Q: What does r2SCAN give for tungsten dinitride (Fd-3m)?
A: The mean Bader effective charge Q_B of W is 2.64 e and the mean Bader effective charge Q_B of N is -1.32 e.

Q: What does r2SCAN give for Mg2Ir3PtSn4 (P-4m2)?
A: The imaginary part of the interband dielectric function at 0.5 eV is 52, the imaginary part of the interband dielectric function at 0.75 eV is 28, the imaginary part of the interband dielectric function at 1 eV is 27, the imaginary part of the interband dielectric function at 1.25 eV is 25, the imaginary part of the interband dielectric function at 1.5 eV is 22 and the imaginary part of the interband dielectric function at 2 eV is 23.